DFT results

| Crystal | Case | Theory | Remark | Result |
|---|---|---|---|---|
| a parallel bilayer of MgCl2 on GaS in AbbA CaB stacking | sites lettered from the bottom, anions in capitals, strained to a common lattice | LDA | not checked against measurements | stacking energy relative to AbbA BcA 0.79 meV per unit cell; perpendicular distance between facing atomic planes of neighbouring layers 3.027 angstrom; potential step (top vacuum minus bottom vacuum) 119.3 mV; interlayer shear mode frequency in the rigid-layer approximation 18.3 cm-1; layer-breathing phonon frequency with the layers treated as rigid 35.9 cm-1 |
| parallel bilayer of CdI2-type ZnCl2 on GaS in AbbA CaB stacking | sites lettered from the bottom, anions in capitals, strained to a common lattice | HSE06-D3(BJ) on r2SCAN+rVV10 geometries | not checked against measurements; sensitive to the layer spacing, which this method didn't relax | stacking energy relative to AbbA BcA 0.03 meV per unit cell |